First-principles data

Task: estimate the LAK on r2SCAN geometries result for an O atom (bonded to 2 In and 1 Ga at 1.86 to 2.15 Å) in a-InGaZnO (In:Ga:Zn = 3:1:2) (defect-free, quenched sample 5) (remark: such values missed their lab check; a learned potential made the glass).
Answer: C_Q (e²qQ/h) of ¹⁷O 5.22 MHz

Task: estimate the r2SCAN result for the Cu-C pair (Cu on Ir's site and interstitial C) in Ir (Fm-3m) (108-site supercell, 2.04 Å apart, sharing 4 host neighbours, C beside 5 Ir) (remark: not checked against measurements).
Answer: binding energy Eb (positive values indicate an attractive interaction) 0.429 eV

Task: estimate the ωB97M-V//PBE0-D3(BJ) result for the gas-phase reaction Mo(NtBu)2(NMe2)2 → Mo(NtBu)2(NMe2) + NMe2 (remark: not checked against measurements).
Answer: BDE at 298 K 300.7 kJ mol⁻¹, ΔG_rxn at 298 K and 1 bar 241 kJ mol⁻¹, ΔG_rxn at 500 K and 1 bar 199 kJ mol⁻¹ and ΔG_rxn at 700 K and 1 bar 158 kJ mol⁻¹

Task: estimate the rev-vdW-DF2 result for an ordered monolayer of the amine C12H27N (R-NH2 → RNH2*, R = dodecyl) on clean ruthenium (0001) surface (3.97 molecules per nm², 1 per cell).
Answer: total number of gauche linkages in the tails 0 per cell, average number of bonds to the surface 1 per molecule and d(N_mol–Ru_surf) 2.23 Å

Q: What does transition-state theory on rev-vdW-DF2//r2SCAN+rVV10 give for RuO4 adsorbed on a full inhibitor layer of HCOOH (bound by HCOOH → CHO2* + ½ H2; 6.7 per nm²), less one molecule per cell, on pristine Cu(111) (1.48 nm² cell) (remark: not checked against measurements; with estimated vibrations)?
A: The Ea(molecular desorption, 250 °C) in the Arrhenius rate law is 1.72 eV, the log10 of the first-order rate constant for molecular desorption in s⁻¹ at 150 °C is -3.5, the log10 of the first-order rate constant for molecular desorption in s⁻¹ at 250 °C is 0.4 and the log10 of the first-order rate constant for molecular desorption in s⁻¹ at 350 °C is 3.1.

Q: What does LDA give for zinc blende GaN with B on 20.8% of the cation sites (stress-free, one quasi-random Ga38B10N48 cell) (remark: not checked against measurements)?
A: The a lattice parameter is 4.280 Å.

Task: estimate the LDA result for vacancy-compensated Mg-doped Pca2₁ ZrO2, Mg on 3.12% of cation sites and vacancies on 1.56% of O sites (clamped to the polar phase's (001) plane at -3% biaxial strain, in its own lowest orientation, one quasi-random Zr31MgO63 cell) (remark: not checked against measurements).
Answer: shortest edge length of the pseudo-cubic unit cell 4.864 Å, intermediate-length cell edge in the pseudocubic setting 5.047 Å and longest edge of the pseudocubic cell 5.269 Å

Task: estimate the binary-encounter-Bethe (BEB) theory on Hartree-Fock orbitals with an ωB97M-V threshold result for gaseous Mo(SiH3)F5 (name: pentafluoro(silyl)molybdenum) (remark: not checked against measurements; Hartree-Fock's electronic state may differ from DFT's).
Answer: total electron ionization cross section at 100 eV 11.6 Å², total electron ionization cross section at 200 eV 10.4 Å², total electron ionization cross section at 500 eV 6.78 Å² and total electron ionization cross section at 1000 eV 4.29 Å²